Computed values

crystal & case & theory & remark & result \\
\hline
the gas-phase reaction La(NiPr2)3 → La(NHiPr)(NiPr2)2 + propene & - & r²SCAN-D4//PBE0-D3(BJ) & not checked against measurements & ΔH_rxn at 298 K 81.2 kJ/mol \\
exchange reaction RuOF₄(g) + AlH₃(g) → RuH(O)F₃(g) + AlH₂F(g) & - & ωB97M-V//ωB97X-D3(BJ) & not checked against measurements; a species has a lower, rearranged form & ΔrH(298 K) -229.2 kJ/mol; ΔrG(100 °C, 1 bar) -240.1 kJ/mol; ΔrG(200 °C, 1 bar) -243.0 kJ/mol; ΔrG(300 °C, 1 bar) -245.8 kJ/mol; ΔrG(400 °C, 1 bar) -248.6 kJ/mol \\
gas-phase reaction Zn(acac)2 + H2O → Zn(OH)(acac) + Hacac & acac: acetylacetonato & ωB97M-V//PBE0-D3(BJ) & not checked against measurements & ΔH_rxn at 298 K 94.3 kJ/mol; ΔrG (298 K, 1 bar) 77 kJ/mol; ΔrG (500 K, 1 bar) 63 kJ/mol; ΔrG (700 K, 1 bar) 50 kJ/mol \\
gas-phase reaction In(iPr)Cl2 → InHCl2 + propene & - & r²SCAN-D4//PBE0-D3(BJ) & not checked against measurements & ΔH_rxn at 298 K 101.8 kJ/mol \\
the gas-phase reaction TiCpCl3 → TiCl3 + Cp & - & optB88-vdW//PBE0-D3(BJ) & not checked against measurements & ΔrH(298 K) 324.7 kJ/mol \\
gas-phase reaction between Zn(C₂H₅)₂ and atomic Cl yielding Zn(C₂H₄)(C₂H₅) and HCl by abstraction & - & r²SCAN-D4//ωB97X-D3(BJ) & - & ΔrH(298 K) -60.4 kJ/mol \\
gas-phase abstraction Ni(tmeda)Cl2 + CH3 → Ni(CH3N(CH2)CH2CH2N(CH3)CH3)Cl2 + CH4 & tmeda: tetramethylethylenediamine & PW6B95-D3(BJ)//ωB97X-D3(BJ) & the same calculation in ωB97M-V missed its lab check on transition metals' reaction enthalpies; spin-contaminated & ΔrH(298 K) -104.3 kJ/mol \\
gas-phase conversion of Ga(CH₃)₃ to Ga(CH₃O)(CH₃)₂ via protonolysis by CH₃OH with release of CH₄ & - & ωB97M-V//ωB97X-D3(BJ) & - & ΔrH(298 K) -87.9 kJ/mol; ΔrG(100 °C, 1 bar) -80.0 kJ/mol; ΔrG(200 °C, 1 bar) -77.9 kJ/mol; ΔrG(300 °C, 1 bar) -75.6 kJ/mol; ΔrG(400 °C, 1 bar) -73.3 kJ/mol \\
gas-phase reaction MoF3 → MoF2 + F & - & RPBE//PBE0-D3(BJ) & - & ΔrH(298 K) 528.5 kJ/mol \\
the gas-phase ligand exchange WCl6 + Al(CH3)3 → W(CH3)Cl5 + Al(CH3)2Cl & - & PW6B95-D3(BJ)//ωB97X-D3(BJ) & not checked against measurements & ΔrH(298 K) -53.5 kJ/mol \\
gas-phase addition reaction of WO₂Cl₂ with BCl₃ giving WO(BCl₂O)Cl₃ & - & PW6B95-D3(BJ)//ωB97X-D3(BJ) & not checked against measurements & ΔrH(298 K) -92.0 kJ/mol \\
gas-phase abstraction Ir(acac)(cod) + H → Ir(CH3C(O)CHC(CH2)O)(cod) + H2 & acac: acetylacetonate, cod: 1,5-cyclooctadiene & ωB97M-V//ωB97X-D3(BJ) & this method missed its lab check on transition metals' reaction enthalpies & ΔrH(298 K) -36.5 kJ/mol; ΔrG(100 °C, 1 bar) -43.5 kJ/mol; ΔrG(200 °C, 1 bar) -45.9 kJ/mol; ΔrG(300 °C, 1 bar) -48.5 kJ/mol; ΔrG(400 °C, 1 bar) -51.1 kJ/mol \\
gas-phase reaction ZnH(NEt2) → Zn + HNEt2 & - & r²SCAN-D4//PBE0-D3(BJ) & not checked against measurements & ΔH_rxn at 298 K 25.8 kJ/mol \\
gas-phase reaction Al(iPr-amd)Cl2 → AlCl2 + iPr-amd & iPr-amd: N,N'-diisopropylacetamidinate & ωB97M-V//PBE0-D3(BJ) & not checked against measurements & ΔrH(298 K) 535.0 kJ/mol \\
gas-phase reaction P(OEt)3 → P(OH)(OEt)2 + C2H4 & - & CCSD(T)//PBE0-D3(BJ) & not checked against measurements & ΔH_rxn at 298 K 58.0 kJ/mol \\
the gas-phase reaction Al(CH3CH(CH2)CH3)2(iPr-amd) → Al(CH3CH(CH2)CH3)(iPr-amd) + CH3CH(CH2)CH3 & iPr-amd: N,N'-diisopropylacetamidinate & PBE0-D3(BJ) & not checked against measurements & ΔrH(298 K) 328.1 kJ/mol; entropy change on reaction at a temperature of 298 K and a pressure of 1 bar 217 J/(mol K) \\
gas-phase reaction Ta(CH3)3Cl2 → Ta(CH3)3Cl + Cl & - & rev-vdW-DF2//PBE0-D3(BJ) & not checked against measurements & ΔrH(298 K) 434.0 kJ/mol \\
silyl-transfer reaction B(CH₃)₃ + SiH₄ → CH₃B(CH₃)SiH₃ + CH₄ in the gas phase & - & PBE0-D3(BJ)//ωB97X-D3(BJ) & not checked against measurements & ΔrH(298 K) 20.8 kJ/mol \\
the gas-phase reaction Ir(C5Me5)(cod) + NH3 → Ir(NH2)(cod) + C5Me5H & cod: 1,5-cyclooctadiene & ωB97M(2)//PBE0-D3(BJ) & not checked against measurements; a species has a lower, rearranged form & ΔH_rxn at 298 K 272.5 kJ/mol \\
gas-phase reaction Ir(Me-amd)(chd) + NH3 → Ir(NH2)(chd) + HMe-amd & Me-amd: N,N'-dimethylacetamidinato, chd: 1,3-cyclohexadiene & r²SCAN-D4//PBE0-D3(BJ) & not checked against measurements & ΔH_rxn at 298 K 77.8 kJ/mol \\
gas-phase ligand exchange Ir(CH2CHCHCH2)Cp + AlH3 → IrH(CH2CHCHCH2) + AlH2Cp & - & r²SCAN-D4//ωB97X-D3(BJ) & not checked against measurements & ΔrH(298 K) 143.9 kJ/mol \\
gas-phase addition reaction of MoO₂Cl₂ with HCl giving MoO(OH)Cl₃ & - & PBE0-D3(BJ)//ωB97X-D3(BJ) & not checked against measurements & ΔrH(298 K) 1.6 kJ/mol \\
the gas-phase reaction MnCp2 + H2O → MnCp(OH) + CpH & - & ωB97M-V//PBE0-D3(BJ) & not checked against measurements; a ground state's spin is unsure & ΔH_rxn at 298 K 39.9 kJ/mol; ΔrG (298 K, 1 bar) 31 kJ/mol; ΔrG (500 K, 1 bar) 24 kJ/mol; ΔrG (700 K, 1 bar) 17 kJ/mol \\
gas-phase reaction MoH2(EtCp)2 → MoH2(EtCp) + EtCp & - & r²SCAN-D4//PBE0-D3(BJ) & not checked against measurements; a ground state's spin is unsure & ΔrH(298 K) 461.5 kJ/mol \\